Within ωB97M-V/C-PCM//B3LYP-D4, the wet-etch step in which aqueous HF2⁻ breaks the Mo-O bond of the MoO3 cluster model MoO2(OH)-OMoO2OH (3 additional explicit waters, etchant concentration 1 mol/L, via initial coordination of the entering group to the metal) (remark: this method missed its lab check; a lower path may exist; the metal has fewer neighbors than in many solids, so may react far more easily than its film; the metal may hold too few waters; ωB97M-V's barriers on metals are below measured ones; forms with a further bridge, which can be much lower, were left out) is found to have a Gibbs free energy barrier at 25 °C (largest rise from the reactants or any preceding minimum) of 45.5 kJ/mol and a decadic logarithm of the Eyring–Polanyi rate per bond in s⁻¹ at 25 °C with etchant at 1 mol dm⁻³ of 4.8.
hydrolysis of the In–Sb bond in the InSb cluster model In(OH)2(H2O)-SbH2 by H2O in aqueous solution (3 further explicit waters, in pure water, an alternative to the lowest path found, hydrolysis) was studied in ωB97M-V/C-PCM//B3LYP-D4 (remark: this method missed its lab check; rough, as a constrained structure stands in for a saddle; the metal has fewer neighbors than in many solids, so may react far more easily than its film; the metal may hold too few waters; ωB97M-V's barriers on metals are below measured ones), where its Gibbs free energy barrier at 25 °C (largest rise from the reactants or any preceding minimum) equals 149.4 kJ/mol.